DFT results

| Compound | Case | Functional | Remark | Solute segregation energy to the lowest-energy site from a substitutional site in bulk Rh (negative if bound) [eV] |
|---|---|---|---|---|
| Sn at the Σ5 (001) twist grain boundary in fcc Rh | one solute atom per 0.72 nm² | GGA-PBEsol | the same calculation in r2SCAN missed its lab check | -0.61 |